Simulation summary

We ran HSE06 on interstitial Si in wurtzite CdS (space group P63mc) (remark: the guest may have taken a host atom's site) and found that its shortest Si–S bond length, q = +4 is 2.13 Å. We ran HSE06 on a Si$_{i}$ center in tungstenite (WS$_2$) (space group P6$_3$/mmc) (remark: this charge state isn't settled) and found that its shortest Si–S bond length, q = -2 is 1.93 Å. We ran HSE06 on free-standing 2H-MoS$_2$ monolayer with an Si interstitial inside the layer (remark: the same atoms are lower as another defect; such sites, shapes and spins missed their lab check) and found that its nearest-neighbor Si–S distance in charge state +1 is 2.13 Å, its net atomic charge of Si from Bader analysis, charge state +1 is 2.04 e, its total spin magnetisation (q = 0) is 2 Bohr magnetons, its nearest-neighbor Si–S distance in charge state 0 is 2.12 Å, its net atomic charge of Si from Bader analysis, charge state 0 is 2.17 e and its total spin magnetisation (q = -1) is 1 Bohr magnetons.